Calculated properties

| compound | symmetry | case | functional | remark | mean density of states in a window of roughly ±0.4 eV centred on E_F [states/eV per atom] |
|---|---|---|---|---|---|
| NiSi2 | Fm-3m | Mg substituting for Si, 1 in 32 | HSE06 | doubtful | 0.230 |